{"compound": "(001)-oriented tetragonal Ba2MnO4 surface", "space_group": "I4/mmm, tetragonal", "method": "RPBE", "RPBE adsorption energy of H [eV]": -1.14}
{"compound": "(10-10)-oriented trigonal CoNiAs2 surface", "space_group": "P-3m1, trigonal", "method": "RPBE", "RPBE adsorption energy of H [eV]": 0.04}